Computed values

| formula | symmetry | case | functional | remark | net spin on all the Hf atoms [electrons] | net spin on all the In atoms [electrons] | net spin on all the O atoms [electrons] | net spin on all the Sc atoms [electrons] |
|---|---|---|---|---|---|---|---|---|
| monoclinic hafnium oxide | P21/c | In_{Hf}–Sc_{Hf} center, spin-1/2 center with charge -1 and roughly C1 symmetry | r²SCAN on HSE06 geometries | a lower, rearranged state exists | -0.02 | 0.00 | 1.03 | -0.01 |